Computed values

GGA-PBEsol gives C5Si7 in Cm a ρ of 2.954 g/cm³, a mean distance to the closest neighbouring atom of 1.868 Å, a length of lattice vector a of 10.44 Å, a unit-cell edge length b of 3.140 Å, a c-axis length of 9.554 Å and an angle β between the conventional lattice vectors a and c of 112.9 degrees. revPBE gives rhombohedral BaO3Ti (remark: doubtful: it includes the strain energy of another functional's geometry) a ΔE relative to Pm-3m of -20.66 meV per atom. vdW-DF-cx predicts that AgB2C2Na in P-3m1 (remark: doubtful: it includes the strain energy of another functional's geometry) has a formation energy per atom of 0.16 eV per atom. GGA-PBEsol gives K2TaNbO6 in Fm-3m a length of lattice vector a of 7.976 Å, a ρ of 5.864 g/cm³ and a mean distance to the closest neighbouring atom of 2.158 Å. LDA predicts that AlCu2GaO4 in P-3m1 has an electron effective mass of 0.54 m0. revPBE gives W2Ir3Cu3 in P-4m2 (at 15 GPa) a DOS within ~0.2 eV of E_F of 0.864 states/eV per atom. PBE+D3(BJ) predicts that an isolated sheet of S2Sn (isotropic in-plane strain of +3%) has an EA of 5.32 eV. LAK predicts that AgLaO3 in Pm-3m (remark: doubtful: it includes the strain energy of another functional's geometry) has a ΔE relative to R-3c of 191.8 meV per atom.